Calculated properties

| formula | space group | system | theory | result |
|---|---|---|---|---|
| LaMn2V | P4/nmm, tetragonal | - | DFT-r2SCAN | theoretical density 6.32 g/cc; ΔE vs. competing phases 74 meV/atom; cohesive energy per atom 3.81 eV per atom; N(E_F) 0.54 per eV per atom |
| AlTi2V5 | P4/mmm, tetragonal | - | DFT-r2SCAN | V/N 15.3 Å³/atom |
| NbO5Sc2 | Cmcm, orthorhombic | - | DFT-r2SCAN | theoretical density 4.14 g/cc; ΔE vs. competing phases 91 meV/atom; cohesive energy per atom 6.98 eV per atom |
| AlIrMgZr | F-43m, cubic | - | DFT-r2SCAN | V/N 16.5 Å³/atom |
| O5Pd2Sr2 | P21/m, monoclinic | - | DFT-r2SCAN | V/N 13.4 Å³/atom |
| Rb4NaGeO3(NH)(NH2) | P-1 | - | DFT-HSE06 | calculated E_g (direct) 3.14 eV |
| Be15Fe2Hf2 | R-3m, rhombohedral | - | DFT-r2SCAN | elastic shear modulus 129 GPa; Young modulus 294 GPa |
| rock-salt PbPo(100) surface | - | - | r2SCAN+rVV10 | VBM depth below vacuum 4.61 eV |
| N2VZn | Pna21, orthorhombic | - | r2SCANh | V/N 11.5 Å³/atom |
| CuLa2NiO5(110) surface | P2/c, monoclinic | - | r2SCAN+U | surface formation energy 0.95 J/m2 |
| GaO | P21/c, monoclinic | non-spin-polarized | DFT-r2SCAN | calculated E_g (direct) 2.63 eV |
| GeS3Se | C2221, orthorhombic | - | r2SCAN+rVV10 | V/N 25.7 Å³/atom |
| ScZrO2 | R-3m | - | DFT-r2SCAN | V/N 14.6 Å³/atom |
| As4Ba3Hg2Mn4 | P-3m1, trigonal | - | DFT-r2SCAN | theoretical density 6.22 g/cc; ΔE vs. competing phases 109 meV/atom; cohesive energy per atom 3.21 eV per atom; N(E_F) 0.32 per eV per atom |
| Ir4Ge3 | I-43d | no spin | DFT-r2SCAN | theoretical density 15.38 g/cc; cohesive energy per atom 5.50 eV per atom; N(E_F) 0.498 per eV per atom |
| CoFeLi3S4 | P1, triclinic | - | DFT-r2SCAN | formation energy per atom -0.98 eV per atom |